DFT (PBEsol) gives rhombohedral W-Ag compound WAg₅ (R32) an elastic constant C33 of 231.5 GPa, an elastic constant C44 of 27.22 GPa, a Poisson's ratio (Hill average) of 0.371, a longitudinal speed of sound in a polycrystal of 4.134 km/s, a transverse speed of sound in a polycrystal of 1.869 km/s and an elastic Debye temperature of 247.2 K.
r2SCAN meta-GGA predicts that tetragonal Hf-Mn-Rh compound Hf₂MnRh (P4/mmm) has an elastic constant C33 of 350.7 GPa, an elastic constant C44 of 71.40 GPa, a Poisson's ratio (Hill average) of 0.300, a longitudinal speed of sound in a polycrystal of 4.809 km/s, a transverse speed of sound in a polycrystal of 2.571 km/s and an elastic Debye temperature of 338.0 K.
CAM-B3LYP predicts that tetragonal AcAgOTe (P4/nmm) has an elastic constant C33 of 73.69 GPa, an elastic constant C44 of 26.45 GPa, a Poisson's ratio (Hill average) of 0.287, a longitudinal speed of sound in a polycrystal of 3.510 km/s, a transverse speed of sound in a polycrystal of 1.919 km/s and an elastic Debye temperature of 219.6 K.
DFT (PBEsol) gives tetragonal calcium tin phosphide (Ca₄SnP) (P4/mmm) an elastic constant C33 of 84.51 GPa, an elastic constant C44 of 16.15 GPa, a Drude plasma energy (mean over directions) of 2.367 eV, a Drude plasma energy (in the basal plane) of 2.199 eV, a Drude plasma energy (along c) of 2.672 eV and a resistivity times mean free path, ρλ (mean over directions) of 33.55 10⁻¹⁶ Ω m².
HSE06 hybrid DFT gives rhombohedral Nb-W-Al-Sn compound Nb₃W₃AlSn (R3) an elastic constant C33 of 315.8 GPa, an elastic constant C44 of 118.6 GPa, a Poisson's ratio (Hill average) of 0.310, a longitudinal speed of sound in a polycrystal of 5.363 km/s, a transverse speed of sound in a polycrystal of 2.814 km/s and an elastic Debye temperature of 365.8 K.
DFT (PBEsol) predicts that hexagonal strontium palladium antimonide (SrPdSb) (P6₃/mmc) has an elastic constant C33 of 64.07 GPa, an elastic constant C44 of 24.82 GPa, a Poisson's ratio (Hill average) of 0.318, a longitudinal speed of sound in a polycrystal of 3.790 km/s, a transverse speed of sound in a polycrystal of 1.960 km/s and an elastic Debye temperature of 219.0 K.
rVV10 predicts that trigonal TiReS₂Te₂ (P3m1) has an elastic constant C33 of 51.54 GPa, an elastic constant C44 of 7.28 GPa and a Poisson's ratio (Hill average) of 0.365.
r2SCAN meta-GGA predicts that tetragonal lutetium zirconium titanium phosphide (LuZrTi₂P₂) (I4mm) has an elastic constant C33 of 263.9 GPa, an elastic constant C44 of 95.99 GPa, a Poisson's ratio (Hill average) of 0.236, a longitudinal speed of sound in a polycrystal of 6.050 km/s, a transverse speed of sound in a polycrystal of 3.556 km/s and an elastic Debye temperature of 455.6 K.
DFT (PBEsol) predicts that tetragonal lanthanum yttrium lithium sulfide (LaY₄LiS₈) (I4̄) has an elastic constant C33 of 158.9 GPa, an elastic constant C44 of 35.81 GPa, a highest zone-centre vibration of the computed cell of 309.1 cm⁻¹, a Poisson's ratio (Hill average) of 0.278, a longitudinal speed of sound in a polycrystal of 5.469 km/s and a transverse speed of sound in a polycrystal of 3.034 km/s.
r2SCAN meta-GGA gives delafossite AgAlO₂ (R3̄m) (under an applied pressure of 6 GPa) an elastic constant C33 of 572.7 GPa, an elastic constant C44 of 11.77 GPa and a Poisson's ratio (Hill average) of 0.360.
rVV10 gives trigonal HfNbSe₂Te₂ (P3̄m1) an elastic constant C33 of 49.40 GPa, an elastic constant C44 of 15.29 GPa and a Poisson's ratio (Hill average) of 0.236.
DFT (PBEsol) predicts that rhombohedral Ga₄AlAsSb₄ (R3m) has an elastic constant C33 of 110.2 GPa, an elastic constant C44 of 28.26 GPa, a Poisson's ratio (Hill average) of 0.259, a Vickers hardness (empirical estimate) of 4.725 GPa, a longitudinal speed of sound in a polycrystal of 4.285 km/s and a transverse speed of sound in a polycrystal of 2.444 km/s.
DFT (PBEsol) predicts that trigonal strontium magnesium zinc silicide (SrMgZn₂Si₂) (P3̄m1) has an elastic constant C33 of 57.11 GPa, an elastic constant C44 of 35.49 GPa, a Drude plasma energy (mean over directions) of 3.147 eV, a Drude plasma energy (in the basal plane) of 3.365 eV, a Drude plasma energy (along c) of 2.658 eV and a resistivity times mean free path, ρλ (mean over directions) of 30.33 10⁻¹⁶ Ω m².
DFT (PBEsol) gives tetragonal Ti-Cu compound Ti₃Cu₂ (I4/mmm) an elastic constant C33 of 175.3 GPa, an elastic constant C44 of 88.45 GPa, a Poisson's ratio (Hill average) of 0.316, a longitudinal speed of sound in a polycrystal of 5.840 km/s, a transverse speed of sound in a polycrystal of 3.030 km/s and an elastic Debye temperature of 415.3 K. When Cu0.4Ti0.6 (alloy, amorphous) is measured, the Debye temperature is 306 K (calorimetric, melt-spun ribbon, from low-temperature T^3 term, pulse calorimetry).
DFT (PBEsol) gives rhombohedral Al-W compound Al₂W₅ (R3̄m) an elastic constant C33 of 458.6 GPa, an elastic constant C44 of 45.73 GPa, a Poisson's ratio (Hill average) of 0.346, a longitudinal speed of sound in a polycrystal of 4.682 km/s, a transverse speed of sound in a polycrystal of 2.273 km/s and an elastic Debye temperature of 305.7 K.
DFT (PBEsol) gives rhombohedral silver lutetium bromide (Ag₃LuBr₆) (R3) an elastic constant C33 of 49.97 GPa, an elastic constant C44 of 6.64 GPa, a Poisson's ratio (Hill average) of 0.416, a longitudinal speed of sound in a polycrystal of 2.858 km/s, a transverse speed of sound in a polycrystal of 1.085 km/s and an elastic Debye temperature of 122.4 K.
DFT (PBEsol) gives Nb2Os (P-3m1) an elastic constant C33 of 392.1 GPa, an elastic constant C44 of 130.8 GPa, a Poisson's ratio (Hill average) of 0.306, a longitudinal speed of sound in a polycrystal of 5.646 km/s, a transverse speed of sound in a polycrystal of 2.986 km/s and an elastic Debye temperature of 393.2 K.
optB88-vdW predicts that tetragonal PoGa₂S₄ (I4/m) has an elastic constant C33 of 95.48 GPa, an elastic constant C44 of 18.45 GPa, a highest zone-centre vibration of the computed cell of 379.5 cm⁻¹, a Poisson's ratio (Hill average) of 0.192, a longitudinal speed of sound in a polycrystal of 3.459 km/s and a transverse speed of sound in a polycrystal of 2.136 km/s.
DFT (PBEsol) predicts that Ti4NiCu3 (P4mm) has an elastic constant C33 of 212.4 GPa, an elastic constant C44 of 99.10 GPa, a Poisson's ratio (Hill average) of 0.300, a longitudinal speed of sound in a polycrystal of 6.048 km/s, a transverse speed of sound in a polycrystal of 3.235 km/s and an elastic Debye temperature of 450.5 K.
r2SCAN meta-GGA gives tetragonal Ca-Zn compound Ca₄Zn (I4/mmm) an elastic constant C33 of 34.45 GPa, an elastic constant C44 of 17.53 GPa, a Poisson's ratio (Hill average) of 0.221, a longitudinal speed of sound in a polycrystal of 4.458 km/s, a transverse speed of sound in a polycrystal of 2.668 km/s and an elastic Debye temperature of 268.1 K.
DFT (PBEsol) gives trigonal InB₃P₂Sb₂ (P3m1) an elastic constant C33 of 255.6 GPa, an elastic constant C44 of 54.00 GPa, a Poisson's ratio (Hill average) of 0.255, a Vickers hardness (empirical estimate) of 8.508 GPa, a longitudinal speed of sound in a polycrystal of 5.694 km/s and a transverse speed of sound in a polycrystal of 3.265 km/s.
SOGGA predicts that tetragonal K₂CdCl₂Br₂ (I4/mmm) has an elastic constant C33 of 36.23 GPa, an elastic constant C44 of 4.90 GPa, a Poisson's ratio (Hill average) of 0.329, a longitudinal speed of sound in a polycrystal of 3.157 km/s, a transverse speed of sound in a polycrystal of 1.594 km/s and an elastic Debye temperature of 169.6 K.
DFT-LDA predicts that CdGe3I8 (R-3m) has an elastic constant C33 of 25.64 GPa, an elastic constant C44 of 6.18 GPa, a highest zone-centre vibration of the computed cell of 181.3 cm⁻¹ and a Poisson's ratio (Hill average) of 0.281.
DFT (PBEsol) gives tetragonal barium silver selenide (BaAg₂Se₂) (I4/mmm) an elastic constant C33 of 90.18 GPa, an elastic constant C44 of 17.50 GPa, a Poisson's ratio (Hill average) of 0.328, a longitudinal speed of sound in a polycrystal of 3.491 km/s, a transverse speed of sound in a polycrystal of 1.766 km/s and an elastic Debye temperature of 205.0 K.
DFT (PBEsol) predicts that hexagonal Zr₃C₂As (P6₃/mmc) has an elastic constant C33 of 324.6 GPa, an elastic constant C44 of 154.8 GPa, a Poisson's ratio (Hill average) of 0.258, a longitudinal speed of sound in a polycrystal of 6.970 km/s, a transverse speed of sound in a polycrystal of 3.981 km/s and an elastic Debye temperature of 535.4 K.
DFT-LDA gives Ga2Al2AsSb3 (P3m1) an elastic constant C33 of 128.9 GPa, an elastic constant C44 of 27.09 GPa, a Poisson's ratio (Hill average) of 0.262, a Vickers hardness (empirical estimate) of 5.014 GPa, a longitudinal speed of sound in a polycrystal of 4.572 km/s and a transverse speed of sound in a polycrystal of 2.596 km/s.
N12 gives rhombohedral copper tantalum oxide (CuTaO₃) (R3̄c) an elastic constant C33 of 297.3 GPa, an elastic constant C44 of 91.12 GPa, a Poisson's ratio (Hill average) of 0.351, a longitudinal speed of sound in a polycrystal of 6.095 km/s, a transverse speed of sound in a polycrystal of 2.920 km/s and an elastic Debye temperature of 441.9 K.
DFT (PBEsol) gives hexagonal barium nickel gold arsenide (Ba₂NiAuAs₂) (P6̄m2) an elastic constant C33 of 88.54 GPa, an elastic constant C44 of 29.44 GPa, a Drude plasma energy (mean over directions) of 3.024 eV, a Drude plasma energy (in the basal plane) of 3.697 eV, a resistivity times mean free path, ρλ (mean over directions) of 30.19 10⁻¹⁶ Ω m² and a resistivity times mean free path, ρλ (in the basal plane) of 20.61 10⁻¹⁶ Ω m².
HSE06 hybrid DFT predicts that tetragonal La₂Ru₂GeSi (P4mm) has an elastic constant C33 of 67.61 GPa, an elastic constant C44 of 26.01 GPa, a Poisson's ratio (Hill average) of 0.240, a longitudinal speed of sound in a polycrystal of 4.189 km/s, a transverse speed of sound in a polycrystal of 2.449 km/s and an elastic Debye temperature of 289.3 K.
rVV10 predicts that rhombohedral TiAs₂S₆ (R3) has an elastic constant C33 of 31.86 GPa, an elastic constant C44 of 6.59 GPa, a highest zone-centre vibration of the computed cell of 371.3 cm⁻¹ and a Poisson's ratio (Hill average) of 0.247.
DFT (PBEsol) gives tetragonal W₂GeSi₃ (P4/mmm) an elastic constant C33 of 515.3 GPa, an elastic constant C44 of 197.7 GPa, a Poisson's ratio (Hill average) of 0.172, a longitudinal speed of sound in a polycrystal of 6.677 km/s, a transverse speed of sound in a polycrystal of 4.204 km/s and an elastic Debye temperature of 575.1 K.
DFT (PBEsol) predicts that RbSbTe2 (R-3m) has an elastic constant C33 of 47.77 GPa, an elastic constant C44 of 18.94 GPa, a Poisson's ratio (Hill average) of 0.265, a longitudinal speed of sound in a polycrystal of 3.060 km/s, a transverse speed of sound in a polycrystal of 1.731 km/s and an elastic Debye temperature of 173.1 K.